compound, symmetry, case, theory, result
Ga3BiTe2, I4/mmm, -, optB88-vdW, volume per atom 27.2 A^3/atom
La2LuSn2, Immm, at the lattice parameters of La2ScSn2, r²SCAN, electronic density of states near the Fermi level (within about 0.2 eV) 0.802 states/eV per atom; VRH shear modulus G 39.09 GPa; modulus of elasticity (Hill average) 97.79 GPa; Hill-averaged Poisson ratio 0.251; longitudinal sound speed in the polycrystalline material 3.972 km/s; transverse sound velocity vt of the polycrystalline aggregate 2.291 km/s